Calculated properties

With r2SCAN, we obtain for triclinic Ag2GeHgSe2Te2 (No. 1) a total energy with respect to the Fmm2-ordered phase of 33.88 meV per atom.
With LDA, we obtain for orthorhombic Al2CuNiRh2 (No. 65) (remark: doubtful: it includes the strain energy of another functional's geometry) a total energy with respect to the Fmm2-ordered phase of -8.601 meV per atom.